Calculated properties

amorphous-phase InGaZnO4, O atom (bonded to 1 In, 2 Ga and 1 Zn; 2.71 Å from the defect) at an O vacancy (charge 0; the missing O was bonded to 3 In and 1 Ga; nearest metals Ga at 1.8 Å, In at 2.0 Å, In at 2.3 Å, In at 2.6 Å and Ga at 3.6 Å) by LAK on r2SCAN geometries (remark: such values missed their lab check; a learned potential made the glass; it may ionize in a larger cell) => ¹⁷O quadrupole coupling C_Q (eQV_zz/h) -1.92 MHz